Computed values

La2Co3NiSi4 (space group P-4m2) by r2SCAN => E$_{f}$ -0.7 eV/atom
Bi2 Ti4 W1 (space group I4/mcm) by r2SCAN => E$_{f}$ -0.1 eV/atom
Al1 As1 C2 Ta4 (space group P-6m2) by r2SCAN => E$_{f}$ -0.6 eV/atom
Ba2 Bi5 Ni1 (space group I4mm) by r2SCAN+rVV10 => E$_{f}$ -0.5 eV/atom
Au1 Na1 S1 (space group Ccce) by r2SCAN => E$_{f}$ -0.8 eV/atom
Ho1 Na1 O8 Se1 W1 (space group I-4) by r2SCAN => E$_{f}$ -2.2 eV/atom
Eu1 Np1 P2 (space group R-3m) by r2SCAN => E$_{f}$ -1.5 eV/atom
Ca2PtGa2 (space group C2/m) by r2SCAN => E$_{f}$ -0.8 eV/atom
Au1 In2 Pt2 (space group P4/mbm) by r2SCAN => E$_{f}$ -0.4 eV/atom
Co1 Fe3 Ti4 (space group Pmmm) by r2SCAN => E$_{f}$ -0.3 eV/atom
Mn1 Ta3 Te8 (space group R3m) by r2SCAN+rVV10 => E$_{f}$ -0.4 eV/atom
Ce6 O12 Pu1 (space group R-3) by r2SCAN+U => E$_{f}$ -3.8 eV/atom
Hf2 Lu2 O7 (space group C2/m) by r2SCAN => E$_{f}$ -3.7 eV/atom
beta-YbPdSn by r2SCAN => E$_{f}$ -0.9 eV/atom
MgNi2O4 (space group Cm) by r2SCAN+U => E$_{f}$ -1.5 eV/atom
Cu2 Fe1 O4 (space group I4$_{1}$/amd) by r2SCAN+U => E$_{f}$ -1.0 eV/atom
Zr2Ni9Zn (space group P4/mmm) by r2SCAN => E$_{f}$ -0.3 eV/atom
As3 Rh4 Sb1 Sr2 (space group P-4m2) by r2SCAN => E$_{f}$ -0.8 eV/atom
Cr2 K1 O8 Tl1 (space group P-3) by r2SCAN => E$_{f}$ -1.7 eV/atom
ordered VW$_{1.5}$Mo$_{1.5}$ (space group Immm) by r2SCAN => E$_{f}$ -0.1 eV/atom
Mg1 Rh1 Sb1 (space group F-43m) by r2SCAN => E$_{f}$ -0.6 eV/atom
Cu1 Pd5 Sc6 (space group Immm) by r2SCAN => E$_{f}$ -0.8 eV/atom
TiFe14Ga (space group Cmmm) by r2SCAN => E$_{f}$ -0.1 eV/atom
N1 O5 Sc5 (space group C2/m) by r2SCAN => E$_{f}$ -3.3 eV/atom
Bi3 Ca1 Mg3 (space group R-3) by r2SCAN+rVV10 => E$_{f}$ -0.5 eV/atom
Am1 C2 Li1 O6 (space group C2/c) by r2SCAN => E$_{f}$ -2.2 eV/atom
Mn1 P2 Sr1 V1 (space group I-4m2) by r2SCAN => E$_{f}$ -1.0 eV/atom
Ba1 Rb1 Se4 Ta1 (space group P2$_{1}$/m) by r2SCAN+rVV10 => E$_{f}$ -1.5 eV/atom
cuprorivaite (CaCuSi$_{4}$O$_{10}$) by r2SCAN+U => E$_{f}$ -2.9 eV/atom
Cu5 Ni5 Y2 (space group Pmmm) by r2SCAN => E$_{f}$ -0.3 eV/atom
C$_{28}$H$_{18}$Cl$_{6}$Cu$_{2}$N$_{2}$O$_{16}$ (space group P-1) by r2SCAN+rVV10 => E$_{f}$ -0.5 eV/atom
Mo2 Na3 O6 Tb1 (space group C2/m) by r2SCAN+U => E$_{f}$ -2.3 eV/atom